Calculated properties

Crystal & System & Theory & Remark & Reaction energy for uptake of the ligand [eV] \\
\hline
fluorinated monoclinic ZrO2(-111), with 18.0 F per nm² & reaction Zr* + F* + Si(CH3)3(OCH3)(g) → Zr(OCH3)* + SiF(CH3)3(g) at a top Zr atom (originally bonded to 6 F; already out on the surface, 6.4 Å from its lattice site), in a rebuilt form of the surface, 1.33 nm² cell & r²SCAN+rVV10 & not checked against measurements; includes a rearrangement of the surface; the surface has many rebuilt forms, and lower ones may exist; the surface is metastable, as it has a lower form & -0.53 \\
HfF4(100) & reaction Hf(tfac)* + F* + Htfac(g) → Hf(tfac)2* + HF(g) (tfac = trifluoroacetylacetonate) at a top Hf atom (originally bonded to 6 F), 1.52 nm² cell & ωB97M-V//r²SCAN+rVV10 & not checked against measurements; a state may be metastable & -0.24 \\
6-fold site of α-AlF3(01-12) & reaction AlH2* + F* + H2(g) → AlH3* + HF(g) at a top Al atom (originally bonded to 6 F), 1.92 nm² cell & RPBE//r²SCAN+rVV10 & not checked against measurements & 1.83 \\